DFT results

According to HSE, W substituting for As in Cu3AsS4 (space group P-43m) (1 in 4) has a density of states N(E) averaged over approximately E<sub>F</sub> ± 0.4 eV of 0.184 states/eV per atom.
At the GGA-PBEsol level, CoNi<sub>2</sub> intermetallic (space group I4<sub>1</sub>/amd) (remark: without LO-TO splitting) shows a top zone-centre optical mode of 292 cm⁻¹.